DFT results

Crystal, System, Method, Remark, Result
"Hf0.5Zr0.5O2:Ca (Pca2₁, 9.38% cation-site substitution, 4.69% of O sites vacant for charge balance)", "zero external stress, random alloy modelled by one Zr15Hf14Ca3O61 SQS", r2SCAN+rVV10, a more distorted form of the stress-free polar phase is lower, effective coordination number of Ca 6.5; mean bond distance of Ca to its bonded neighbours 2.327 Å; effective coordination number of Hf 6.4; mean bond distance of Hf to its bonded neighbours 2.115 Å; effective coordination number of Zr 6.3; mean bond distance of Zr to its bonded neighbours 2.135 Å
"Hf0.5Zr0.5O2:Ca (Pca2₁, 3.12% cation-site substitution, 1.56% of O sites vacant for charge balance)", "(001) film, -2% biaxial strain, one Zr16Hf15CaO63 SQS", r2SCAN+rVV10, -, effective coordination number of Ca 5.9; mean bond distance of Ca to its bonded neighbours 2.276 Å; effective coordination number of Hf 6.7; mean bond distance of Hf to its bonded neighbours 2.113 Å; effective coordination number of Zr 6.7; mean bond distance of Zr to its bonded neighbours 2.128 Å
Ca-doped orthorhombic Pbcn HfO2 with 3.12% of cation sites doped and charge-compensating O vacancies on 1.56% of O sites, "+3% biaxial strain relative to the polar phase's (111) plane, lowest-energy orientation for this phase, one Hf31CaO63 SQS cell", r2SCAN+rVV10, -, effective coordination number of Ca 5.3; mean bond distance of Ca to its bonded neighbours 2.301 Å; effective coordination number of Hf 5.8; mean bond distance of Hf to its bonded neighbours 2.090 Å; effective coordination number of O 2.9; mean bond distance of O to its bonded neighbours 2.094 Å
"calcium-doped ZrO2, antipolar orthorhombic phase (Pbca), 3.12% of cation sites doped, 1.56% of oxygen sites vacant as compensation", "+2% biaxial strain relative to the polar phase's (111) plane, lowest-energy orientation for this phase, one Zr31CaO63 SQS cell", r2SCAN+rVV10, -, effective coordination number of Ca 6.1; mean bond distance of Ca to its bonded neighbours 2.339 Å; effective coordination number of Zr 6.7; mean bond distance of Zr to its bonded neighbours 2.159 Å; effective coordination number of O 3.4; mean bond distance of O to its bonded neighbours 2.160 Å
"ZrO2:Ca (Pca2₁, 6.25% cation-site substitution, 3.12% of O sites vacant for charge balance)", "zero external stress, random alloy modelled by one Zr30Ca2O62 SQS", r2SCAN+rVV10, the polar phase is strongly distorted, effective coordination number of Ca 6.9; mean bond distance of Ca to its bonded neighbours 2.373 Å; effective coordination number of Zr 6.6; mean bond distance of Zr to its bonded neighbours 2.143 Å; effective coordination number of O 3.4; mean bond distance of O to its bonded neighbours 2.150 Å
t-phase (P42/nmc) HfO2 with Ca dopants on 3.12% of cation sites and both compensating (1.56%) and uncompensated (1.56%) vacancies on the O sublattice, "zero external stress, random alloy modelled by one Hf31CaO62 SQS", r2SCAN+rVV10, "the tetragonal cell is distorted, and is tetragonal only on average", effective coordination number of Ca 6.7; mean bond distance of Ca to its bonded neighbours 2.354 Å; effective coordination number of Hf 6.5; mean bond distance of Hf to its bonded neighbours 2.132 Å; effective coordination number of O 3.4; mean bond distance of O to its bonded neighbours 2.137 Å
wurtzite Al0.75Sc0.25N with Ca on 4.17% of the cation sites and Zr on 4.17% of the cation sites, "stress-free, one quasi-random Al32Sc12Zr2Ca2N48 cell", r2SCAN+rVV10, -, effective coordination number of Ca 4.1; mean bond distance of Ca to its bonded neighbours 2.261 Å; effective coordination number of N 3.7; mean bond distance of N to its bonded neighbours 1.947 Å
perovskite CaTiO3 with 2 La for Ca and 2 Ga for Ti in 8 formula units, "one quasi-random cell, stress-free, space group Pm", r2SCAN+rVV10, not checked against measurements, effective coordination number of Ca 7.7; max. Ca displacement from ideal site 0.34 Å; average Ti–ligand bond length 1.951 Å; minimum Ti bond distance d_min 1.876 Å; effective coordination number of Ti 5.9; max. Ti displacement from ideal site 0.08 Å
polar orthorhombic ZrO2 (space group Pca2_1) with 3.12% of the cations replaced by Ca and 3.12% by Mo, "zero external stress, random alloy modelled by one Zr30CaMoO64 SQS", r2SCAN+rVV10, -, effective coordination number of Ca 6.8; mean bond distance of Ca to its bonded neighbours 2.302 Å; effective coordination number of Zr 6.7; mean bond distance of Zr to its bonded neighbours 2.143 Å; effective coordination number of Mo 5.9; mean bond distance of Mo to its bonded neighbours 1.955 Å
Ruddlesden-Popper-type Sr3Ti2O7 with calcium substituting for 1 of the strontium atoms in 2 formula units, "P1 space group, no applied stress", r2SCAN+rVV10, not checked against measurements, effective coordination number of Ca 7.3; max. Ca displacement from ideal site 0.16 Å; average Ti–ligand bond length 1.950 Å; minimum Ti bond distance d_min 1.908 Å; effective coordination number of Ti 6; max. Ti displacement from ideal site 0.08 Å
"antipolar orthorhombic Hf0.5Zr0.5O2 (space group Pbca) with substitutional calcium at 3.12% of cation sites, charge-compensating vacancies at 1.56% of O sites and uncompensated vacancies at another 1.56% of O sites", "zero external stress, random alloy modelled by one Zr16Hf15CaO62 SQS", r2SCAN+rVV10, -, effective coordination number of Ca 6.0; mean bond distance of Ca to its bonded neighbours 2.316 Å; effective coordination number of Hf 6.6; mean bond distance of Hf to its bonded neighbours 2.125 Å; effective coordination number of Zr 6.5; mean bond distance of Zr to its bonded neighbours 2.144 Å
polar orthorhombic (Pca21) Hf0.5Zr0.5O2 with Ca on 6.25% of the cation sites and Nb on 12.5% of the cation sites, "stress-free, one quasi-random Hf13Zr13Nb4Ca2O64 cell", r2SCAN+rVV10, -, effective coordination number of Ca 6.7; mean bond distance of Ca to its bonded neighbours 2.290 Å; effective coordination number of O 3.3; mean bond distance of O to its bonded neighbours 2.123 Å